With DD-PBE0 on HSE06 geometries, we obtain for the Mn_Ga-Li_Ga associate in wurtzite gallium nitride (charge -2, spin 2, about Cs symmetry, nucleus: Ga with 4 N at 1.92 to 1.96 Å, 3.2 Å from the atom with the most spin, mean of 2 alike) (remark: the isotropic part lacks core polarization) a gallium-69 contact hyperfine constant of 11.6 MHz and a Ga-69 dipolar hyperfine constant A_dip (A∥ = A_iso + 2A_dip) of 0.78 MHz.
With PBEsol on HSE06 geometries, we obtain for the Li_Ga-Hf_Ga associate in beta-gallium(III) oxide (#12) (charge +1, spin 1, on the Ga site with 4 O at a mean 1.84 Å and the Ga site with 6 O at a mean 2.00 Å, about C1 symmetry, nucleus: Ga with 4 O at 1.82 to 1.89 Å, 3.55 Å from the atom with the most spin) (remark: the isotropic part lacks core polarization) a gallium-69 contact hyperfine constant of -36.3 MHz and a Ga-69 dipolar hyperfine constant A_dip (A∥ = A_iso + 2A_dip) of 0.72 MHz.
Calculations on B on Ga's site next to a vacancy of Ga in zinc-blende GaAs (F-43m) (charge -2, spin 1/2, about Cs symmetry, nucleus: Ga with 4 As at 2.45 to 2.49 Å, 6.1 Å from the atom with the most spin, mean of 2 alike) with DD-PBE0 on HSE06 geometries (remark: the isotropic part lacks core polarization) yield a gallium-69 contact hyperfine constant of 42.7 MHz and a Ga-69 dipolar hyperfine constant A_dip (A∥ = A_iso + 2A_dip) of 5.79 MHz.